Calculated properties

- Be5Ge2N6 (P21212): HSE06 mean atomic volume 8.1 Å3/atom
- Na3CaCrRe3B8P16 (R3m): HSE06 magnetic moment per atom 0.00 μ_B/atom
- Cr5B3 (I4/mcm, No. 140): r2SCAN bulk modulus B 311 GPa
- SrTiPd2Sb2 (I-42d), (001) surface: r2SCAN ionization energy 3.43 eV
- Li2Ga3AlAs2Te4 (Cm): r2SCAN+rVV10 mean atomic volume 26.8 Å3/atom
- lithium platinate (Fddd, No. 70), (1 0 2)-oriented surface: r2SCAN surface energy per unit area 1.47 J m-2
- Re6IrB3 (P6_3mc, No. 186), (0001)-oriented surface: r2SCAN surface energy per unit area 3.25 J m-2
- CuSbTeS (P3m1, No. 156): HSE06 calculated band gap E_g 1.25 eV